HSE run on Ca1 Sn1 Sr1, (110) thin film, roughly 11 angstroms thick finished: calculated E_g^dir = 1.010 eV
LDA run on Sc2CrH6 [Fm-3m], (111) surface, 3.7 Å film finished: calculated E_g^dir = 0.821 eV